Computed values

optB88-vdW on rev-vdW-DF2 geometries predicts that an ordered monolayer of the carboxylic acid C11H5F17O2 (R-COOH → RCOO* + ½ H2, R = 1H,1H,2H,2H-perfluorodecyl) on bare Cu(110) (3.19 molecules per nm², 2 per cell) (remark: this kind of calculation missed its lab check; such changes were mostly too negative; noisy by about 0.05 eV; a thicker slab binds a little more weakly) has a ΔWF upon coating of 1.26 eV. r²SCAN+rVV10 on rev-vdW-DF2 geometries predicts that an ordered monolayer of the phosphonic acid C11H26NO3P (R-PO(OH)2 → RPO3H* + H*, R = 11-aminoundecyl, H* on a surface anion) on bare TiO2(110) in the rutile structure (5.23 molecules per nm², 2 per cell) (remark: this kind of calculation missed its lab check; sensitive to the slab's thickness; such changes were mostly too negative; not every molecule is bonded to the surface; protons moved, so the layer isn't quite the equation's product) has a change in work function after coating, taken as the vacuum-level step with band bending neglected of -1.18 eV. rev-vdW-DF2 predicts that an ordered monolayer of the carboxylic acid C13H10O2 (R-COOH → RCOO* + H*, R = biphenyl-4-yl, H* on a surface anion) on bare rutile SnO2(110) (3.11 molecules per nm², 2 per cell) (remark: this kind of calculation missed its lab check; sensitive to the slab's thickness; such changes were mostly too negative) has a change in work function after coating, taken as the vacuum-level step with band bending neglected of -2.11 eV. optB88-vdW on rev-vdW-DF2 geometries gives an ordered monolayer of the sulfonic acid C6H6O3S (R-SO3H → RSO3* + H*, R = phenyl, H* on a surface anion) on bare tetragonal SrTiO3(001), SrO-ended (3.3 molecules per nm², 1 per cell) (remark: this kind of calculation missed its lab check; such changes were mostly too negative) a change in work function after coating, taken as the vacuum-level step with band bending neglected of 0.92 eV. optB88-vdW on rev-vdW-DF2 geometries gives an ordered monolayer of the thiol C12H23F3S (R-SH → RS* + ½ H2, R = 12,12,12-trifluorododecyl) on bare Al(111) (4.84 molecules per nm², 1 per cell) (remark: this kind of calculation missed its lab check; such changes were mostly too negative; noisy by about 0.05 eV; a thicker slab binds a little more weakly) a ΔWF upon coating of 0.68 eV. r²SCAN+rVV10 on rev-vdW-DF2 geometries predicts that an ordered monolayer of the phosphonic acid C7H9O3P (R-PO(OH)2 → RPO3H* + ½ H2, R = benzyl) on bare RuAl(110) (3.99 molecules per nm², 2 per cell) (remark: this kind of calculation missed its lab check; r2SCAN+rVV10's magnetism here may be an artefact; such changes were mostly too negative) has a ΔWF upon coating of -1.41 eV.